At the LDA level, hexagonal Ni₆BSi₂ (P6̄2m, No. 189) (remark: doubtful: it includes the strain energy of another functional's geometry) shows a formation enthalpy of -0.56 eV atom⁻¹.
According to MACE-MPA-0 (machine-learned potential), tetragonal CaAuAlSi₂ (I4̄m2, No. 119) (remark: doubtful: it relaxed to a cell whose proportions differ from the given one's by over 8%; without LO-TO splitting) has a highest-frequency Γ mode without LO–TO splitting of 397 cm-1.
At the HSE06 level, LaCu3B (Pm-3m) shows a formation enthalpy of 0.00 eV atom⁻¹.
According to HSE06, antiperovskite La₃InO (remark: without LO-TO splitting) has a highest-frequency Γ mode without LO–TO splitting of 339 cm-1.
At the HSE06+D3(BJ) level, rhombohedral MgBi₂Te₄ (R3̄m, No. 166) ([0001]–[11̄00] shear strain: +1.2%) shows a lowest Γ-point phonon frequency excluding acoustic modes (imaginary reported as negative) of 32.54 cm-1.
At the MACE-MPA-0 (machine-learned potential) level, Na2CdSTe (P3m1) shows a c44 of 10.70 GPa, a Poisson's ratio (Voigt–Reuss–Hill average) of 0.295, an aggregate compressional wave velocity V_P of 3.201 km s⁻¹, a polycrystalline transverse sound velocity of 1.725 km s⁻¹ and an elastic-constant Debye temperature T_D of 189.8 K.
According to PBEsol, monoclinic Cr₂InGaO₆ (Pm, No. 6) has a DOS near E_F (about ±0.2 eV) of 0.112 states/eV per atom, a spin polarisation near the Fermi level of 88.65 %, a Hill shear modulus of 59.73 GPa, a Young's modulus E in the Hill approximation of 161.1 GPa, a maximum local spin moment of 2.527 μB and a Poisson's ratio (Voigt–Reuss–Hill average) of 0.348.
At the PBEsol level, tetragonal LiIn₃ (I4/mmm, No. 139) shows a DOS near E_F (about ±0.2 eV) of 0.362 states/eV per atom and a mean Fermi velocity ⟨v_F⟩ of 11.50 10⁵ m/s.
According to HSE06, Ga2Sb4N3As3 (Pmm2) has a mean atomic volume of 20.0 Å3/atom.
At the rMS-RPBEl level, hexagonal Zr₄GeC₂S (P6̄m2, No. 187) shows a mean atomic volume of 16.1 Å3/atom.
According to HSE06, rhombohedral Be₂CdZn₂S₅ (R3m, No. 160) has a mean atomic volume of 18.6 Å3/atom.
According to LDA, tetragonal Hf₂CuIn (P4/mmm, No. 123) has a formation enthalpy of -0.18 eV atom⁻¹.
According to PET-OMat-S (machine-learned potential), rhombohedral MgCd₃S₂Se₂ (R3m, No. 160) has a Hill shear modulus of 16.51 GPa, a Young's modulus E in the Hill approximation of 44.49 GPa, a c11 of 74.78 GPa, a c12 of 37.19 GPa, a c13 of 33.01 GPa and a c33 of 81.56 GPa.
According to r2SCAN, trigonal Ge₆STe₅ (P3̄m1, No. 164) (remark: without LO-TO splitting) has a highest-frequency Γ mode without LO–TO splitting of 200 cm-1.
According to r²SCAN+rVV10, rhombohedral ZnSc₂O (R3m, No. 160) has a formation enthalpy of -1.67 eV atom⁻¹.
According to PBEsol, orthorhombic Cd₂MgS₂Te (Imm2, No. 44) (remark: doubtful) has a static dielectric constant of 9.5.
According to HISS, Cu2InAuSn2 (P-4m2) has a mean atomic volume of 20.1 Å3/atom.
According to r2SCAN, orthorhombic ZrPdGeSi (Pmn2₁, No. 31) has a mean atomic volume of 16.5 Å3/atom.
According to r²SCAN+rVV10, rhombohedral CsFeF₆ (R3̄m, No. 166) has a formation enthalpy of -2.43 eV atom⁻¹.
At the r2SCAN level, tetragonal AgSnSeF (P4/nmm, No. 129) shows an electron effective mass of 0.66 m_e.
According to r2SCAN, TiMoCAs (P63mc) has a density ρ of 7.265 g/cm³, a mean nearest-neighbour distance of 2.266 angstrom, a unit cell dimension a of 3.222 angstrom, a length of lattice vector c of 11.73 angstrom and an average Mo-site bond length (3 nearest neighbors) of 2.169 angstrom.
According to mTASK, rhombohedral Cs₂Rb₂BeAsP (R3m, No. 160) (+2.25% equibiaxial strain in (0001), other strain components zero) has a calculated minimum direct band gap of 3.836 eV.
At the r2SCAN level, tetragonal LaTiZnGe₂ (I4̄m2, No. 119) shows a calculated E_gap of 0.00 eV.
According to r²SCAN+D3(BJ)-ATM+SOC, Ti3TaGa2C2 (P3m1) has a formation enthalpy of -0.85 eV atom⁻¹.
According to vdW-DF3-opt1, rhombohedral SrSiF₆ (R3̄, No. 148) has a formation enthalpy of -3.63 eV atom⁻¹.
At the SCAN+rVV10 level, MoPt2-type WPt₂ shows a mean atomic volume of 14.7 Å3/atom.
According to r²SCAN+SOC, tetragonal Sc₃Ir₂Tl (P4/mmm, No. 123) has a DOS near E_F (about ±0.4 eV) of 0.411 states/eV per atom.
According to MS0, monoclinic MoGeO₂ (C2/m, No. 12) (at the lattice parameters of MoSnO₂) has a net magnetic moment μ of 0.00 Bohr magnetons per atom.
At the HSE06+BSE level, rock-salt CaO (ε_biax = +0.8% in the (111) plane) shows a lowest direct exciton binding energy of 0.489 eV, an optical gap (lowest bright exciton) of 5.117 eV and a n(589 nm) with excitonic effects of 2.044. Experimentally, unstrained CaO (lime, Fm-3m) has a refractive index of 1.838 (at 589 nm).
According to HSE06, rhombohedral Mg₂CdHg₄S₇ (R3m, No. 160) (ε_biax = +1% in the (0001) plane) has an out-of-plane strain ε_⊥ for the (0001) orientation of -0.837 %.
According to PBEsol, orthorhombic NbMoAgAl₅ (Pmm2, No. 25) has a lowest Γ-point phonon frequency excluding acoustic modes (imaginary reported as negative) of 110.5 cm-1, a λ_ep of 0.183 and an electron mean free path λ (300 K) of 8.074 nm.
According to LDA+U, trigonal MgMnTeO₆ (P312, No. 149) (remark: not the ground state) has a net magnetic moment μ of 0.33 Bohr magnetons per atom.